Calculated properties

PBEsol predicts that Cr<sub>4</sub>Cu<sub>2</sub>CN (Pmm2) (under uniaxial strain of +0.75% in the [001] direction) (remark: doubtful) has an a-axis lattice constant of 2.706 Å, a b-axis length of 3.863 Å, a c of 7.799 Å, a crystal density of 7.354 g/cm3, a mean NN distance of 2.036 Å and a minimum distance from C to its nearest neighbors of 1.875 Å.
r2SCAN predicts that MoSi<sub>4</sub>C<sub>5</sub> (R3m) (biaxial ε<sub>∥</sub> = +1%, (0001) plane) has an a-axis lattice constant of 3.122 Å, a c of 39.20 Å, a crystal density of 4.040 g/cm3, a mean NN distance of 1.912 Å, a minimum distance from Si to its nearest neighbors of 1.897 Å and a longest center-to-vertex distance in the Si coordination polyhedron of 1.914 Å.